| compound | symmetry | method | result |
|---|---|---|---|
| ordered NaGaS$_{1.5}$Se$_{0.5}$ | C2 | HSE06 | theoretical density 3.123 g/cc; ⟨d$_{NN}$⟩ 2.420 angstrom; a 11.30 angstrom; cell length b 6.324 angstrom; c-axis lattice parameter 6.404 angstrom; interaxial angle β in the conventional cell 123.1 deg |
| Zn$_2$CdCaSe$_4$ | Pmm2 | r2SCAN | theoretical density 4.609 g/cc; ⟨d$_{NN}$⟩ 2.564 angstrom; a 4.189 angstrom; cell length b 4.200 angstrom; c-axis lattice parameter 12.27 angstrom; average nearest-neighbor distance at the 4-coordinate Ca site 2.798 angstrom |